Simulation summary

Calculations on NaIrS2 [R-3m] with r2SCAN+rVV10 yield a computed bandgap energy of 1.34 eV. Calculations on Cd2SbCl7 [R-3m] with HSE06 yield a computed bandgap energy of 3.34 eV. With r2SCAN, we obtain for Sc2CaO4 [Fd-3m] a computed bandgap energy of 4.31 eV. With HSE06, we obtain for InYF6 [Amm2] a computed bandgap energy of 6.44 eV. With DD-r2SCANH, we obtain for beta-VO5P a computed bandgap energy of 4.24 eV. Calculations on BiPd2Ca5 [I4/mcm] with r2SCAN yield a computed bandgap energy of 0.00 eV. With HSE06, we obtain for PbBi2Nb2O9 [I4/mmm] a computed bandgap energy of 2.40 eV. In the lab, PbBi2Nb2O9 (Aurivillius, Cmc21) shows a band gap of 2.88 eV (undoped, single-phase). With r2SCAN, we obtain for GdAl4 [Imma] a computed bandgap energy of 0.00 eV. With HSE06, we obtain for Pb2RbF5 [I4/mcm] a computed bandgap energy of 5.24 eV. With HSE06, we obtain for InSm6Tl7Se14 [R-3] (remark: 4f levels left out) a computed bandgap energy of 1.03 eV. With r2SCAN, we obtain for HoOF [R-3m] (remark: 4f levels left out) a computed bandgap energy of 5.64 eV. Calculations on Zn25CaS26 [R3] with r2SCAN yield a computed bandgap energy of 2.71 eV. With HSE06, we obtain for Sc2CBr2 [P-3m1] a computed bandgap energy of 1.48 eV. With DD-r2SCANH with spin-orbit coupling, we obtain for CsLi2(OH)3 [P21/m] a computed bandgap energy of 8.57 eV. With r2SCAN, we obtain for LuFeCoGe2 [I-4m2] a computed bandgap energy of 0.00 eV. With r2SCAN, we obtain for PtNaKH6 [F-43m] a computed bandgap energy of 4.26 eV.